DFT results

Within HSE06, ZnCN$_2$ (I$\bar{4}$2d, #122) is found to have a computed smallest direct gap of 5.312 eV.
Within optB88-vdW, enargite-type Cu$_3$PS$_4$ (-0.8% equibiaxial strain in (001)) is found to have a computed band gap of 1.04 eV.
Cu$_2$Al$_2$Te$_3$S (C2, #5) was studied in PBEsol, where its lowest optical phonon at the zone centre (negative if imaginary) equals 60.87 cm⁻¹.
Hf$_2$NbMo$_3$ (R$\bar{3}$m, #166) was studied in PET-OMAD-S (machine-learned potential) (remark: without LO-TO splitting), where its top optical phonon equals 322 cm-1.
Within rVV10, GeSb$_2$Te$_4$ (R3m, #160) (+1% uniaxial deformation along [11$\bar{2}$0]) is found to have an energy relative to the unstrained cell of 0.512 meV/atom and a uniaxial stress, positive in tension of 0.485 GPa.
MoAlB4 (Immm) was studied in HSE06, where its lowest optical phonon at the zone centre (negative if imaginary) equals 193.8 cm⁻¹.
When unstrained HfSe2 (P-3m1) is measured, the density is 7.46 g/cm³. When unstrained HfSe2 (hexagonal, P-3m1) is measured, a = 3.745, c = 6.16 Å. Within r2SCAN+D3(BJ), 1T-HfSe$_2$ (+1% uniaxial deformation along [0001]) is found to have a lattice constant a of 3.742 Å, a lattice constant c of 6.261 Å, a density of 7.358 g/cm³, a mean distance to the nearest neighbour of 2.663 Å, a shortest distance from Hf to its first shell of neighbours of 2.663 Å and a longest distance from Hf to its first shell of neighbours of 2.663 Å.
Within PET-OMat-S (machine-learned potential), TaRuNiCu (Pmmm, #47) (-0.8% equibiaxial strain in (001)) is found to have a volume of 13.4 Å³/atom.
Within TM, MoSbF$_6$ (R$\bar{3}$, #148) is found to have a net moment of 0.38 μB/atom.
Within MS0, Cs$_4$KCuO$_2$S (P4/mmm, #123) (remark: doubtful: it includes the strain energy of another functional's geometry) is found to have an energy of formation of -1.11 eV/atom.
Ag$_2$ZnSiSSe$_3$ (Cm, #8) (-2.4% equibiaxial strain in (100)) was studied in PET-OMAD-S (machine-learned potential) (remark: without LO-TO splitting), where its top optical phonon equals 475 cm-1.
In$_4$NPAs$_2$ (I$\bar{4}$, #82) was studied in TASK, where its computed smallest direct gap equals 0.321 eV.
Pb$_3$Cl$_3$IBr$_2$ (R3, #146) was studied in r2SCAN+rVV10, where its density equals 5.482 g/cm³, its mean distance to the nearest neighbour equals 2.955 Å, its lattice constant a equals 7.618 Å, its lattice constant c equals 18.35 Å, its mean distance from I to its 3 nearest neighbours equals 3.215 Å and its mean distance from Br to its 3 nearest neighbours equals 3.045 Å.
ZnSiN2 (I-42d) (+1% biaxial strain in the (001) plane) was studied in DD-r2SCANH, where its computed band gap equals 5.15 eV.
Within HSE06, NbWMo (P3m1, #156) is found to have a density of states within about 0.2 eV of the Fermi level of 0.418 states/eV per atom and a mean Fermi velocity of 8.668 10⁵ m/s.
Fr$_2$MgH$_4$ (I4/mmm, #139) was studied in SOGGA, where its static permittivity equals 9.6.